Computed values

Q: What does DFT (r2SCAN) give for Sc4Co4Ga (C2/m)?
A: The Co–Co nearest-neighbor distance is 2.17 Å, the nearest-neighbour Co–Ga distance is 2.45 Å and the nearest-neighbour Sc–Co distance is 2.63 Å.

Q: What does r2SCAN+rVV10 shifted to the HSE06 gap give for triclinic C₁₄H₁₇F₂NO₄ (P-1)?
A: The E_onset (direct absorption, α = 1/μm) is 5.27 eV, the calculated energy difference ΔE (absorption onset minus band gap) is 0.02 eV, the E_onset (direct absorption, α = 10/μm) is 5.75 eV, the linear absorption coefficient (direct transitions, 589 nm) is 0.00 per μm and the theoretical maximum power conversion efficiency of a 0.5 μm thick solar cell from direct absorption is 0.0 %.

Task: estimate the r2SCAN+rVV10 result for triclinic C₄H₈ClN₅ (P-1).
Answer: average Bader charge of C 1.16 e, average Bader charge of H 0.35 e, average Bader charge of N -1.33 e and average Bader charge of Cl -0.77 e

Q: What does DFT (r2SCAN) give for orthorhombic Y₃Rh₃Ga₈ (Immm)?
A: The elastic constant C44 is 51.5 GPa, the elastic constant C55 is 76.1 GPa and the elastic constant C66 is 55.6 GPa.